{"formula": "Pb2Ti3O8", "sg": "C2/m, monoclinic", "xc": "r2SCAN+rVV10", "elastic constant (C11) [GPa]": 90.5, "elastic constant (C12) [GPa]": 59.9, "elastic constant (C13) [GPa]": 64.8, "elastic constant (C22) [GPa]": 231, "elastic constant (C23) [GPa]": 96.6, "elastic constant (C33) [GPa]": 206}
{"formula": "Cs2TaNiSe4", "sg": "C2/c, monoclinic", "xc": "r2SCAN+rVV10", "nearest neighbours (Ni–Se) [Å]": 2.39, "nearest neighbours (Ta–Se) [Å]": 2.41, "nearest neighbours (Cs–Se) [Å]": 3.66}